Calculated properties

A (010) slab of CrNbTe5 [P2_1/m, monoclinic] (d_slab = 9.3 Å) was studied in r²SCAN, where its E_vac − EF equals 4.98 eV.
The point defect N(O) (site 3 of 3) in Sc2LuLaO6 [Imm2, orthorhombic] (substitution level 1/18) was studied in MACE-MPA-0+D3(BJ) (machine-learned potential), where its ΔE_sub equals 5.00 eV.
Within HSE06, BaSi [Pnma, orthorhombic] is found to have a D(E) averaged from about 0.2 eV below to about 0.2 eV above EF of 0.135 states/eV per atom.
Within TM, a (10-10) slab of Sn3Ru2Ti3 [P-62m, hexagonal] (d_slab = 6.3 Å) (remark: doubtful: it includes the strain energy of another functional's geometry) is found to have a γ_surf of 2.21 J/m^2.